Simulation summary

Task: estimate the r²SCAN + Kubo-Greenwood on PBEsol geometries result for chemical (antisite) disorder in OsAl in Pm-3m (order parameter η = 0.75 (η = 1 ordered, η = 0 random), parallel initial spins, ions fixed, isotropic average, Mott two-current model (channel conductivities added)) (remark: not checked against measurements; spin mixing could raise it; spin-orbit coupling, which is left out, would probably raise it; some moments ended antiparallel, which may not be the lowest order; this functional tends to overestimate metals' moments; relaxed without spin).
Answer: electrical resistivity in the T → 0 limit 153 micro-ohm cm

Task: estimate the LDA + Kubo-Greenwood on PBEsol geometries result for Br randomly substituted for Ru in ruthenium metal in P63/mmc (N_defects/N_sites = 6.2/100, static ions, directional average).
Answer: electrical resistivity in the T → 0 limit 53.3 micro-ohm cm and residual electrical resistivity normalized by defect concentration 8.5 μΩ cm per % of sites